{"formula": "AlGeSc", "sg": "Cmcm", "case": "r2SCAN-optimized geometry with lattice parameters a < c < b", "xc": "PBEsol", "ballistic conductance per unit area across the (001) plane [×10¹⁵ S/m²]": 0.333, "ballistic conductance per unit area across the (100) plane [×10¹⁵ S/m²]": 0.473, "ballistic conductance per unit area across the (010) plane [×10¹⁵ S/m²]": 0.326, "ballistic conductance per unit area across the (110) plane [×10¹⁵ S/m²]": 0.457, "ballistic conductance per unit area across the (101) plane [×10¹⁵ S/m²]": 0.428, "ballistic conductance per unit area across the (011) plane [×10¹⁵ S/m²]": 0.341}